Crystal & Space group & Case & Theory & Remark & Isotropic part of the ⁸⁹Y hyperfine tensor [MHz] & ⁸⁹Y dipolar hyperfine coupling constant T (A∥ = A$_{iso}$ + 2T) [MHz] \\
\hline
cubic Y$_2$O$_3$ & Ia$\bar{3}$, cubic & N$_{\mathrm{O}}$, charge +3, spin 1, about C1 symmetry, nucleus: Y with 5 O at 2.12 to 2.28 Å and 1 N at 2.68 Å, 2.68 Å from the atom with the most spin & PBEsol on HSE06 geometries & this charge is never the stable one; the isotropic part lacks core polarization & -1.69 & -1.20 \\